{"formula": "CoMnO3(OH)", "sg": "Pm", "case": "pair: Co Mn", "xc": "PET-OMATPES, in a cluster expansion on structures that the potential relaxed and DFT didn't", "remark": "or higher", "complete disordering temperature (MLIP-based cluster expansion) [K]": 4000}